Computed values

- trigonal ordered In0.25Ga0.75Se [P3m1], germanium replacing gallium (site 2 of 3), 1 in 12: PBE+D3(BJ) (remark: doubtful: the moment doesn't fit the electron count, so bands are partly filled on this k-mesh) total spin moment per cell 0.555 μB, largest atomic spin magnetic moment 0.068 μB